Calculations on Rh_i in 4H-SiC in P63mc, No. 186 (N↑ − N↓ equivalent to 1 μB at q = +2 and 2 μB at q = +1) with DD-r²SCAN (remark: the spin is unsure) yield a mass-weighted displacement ΔQ between the charge states (+2/+1) of 1.19 amu^½ Å and a largest displacement of an atom between the charge states (+2/+1) of 0.08 Å.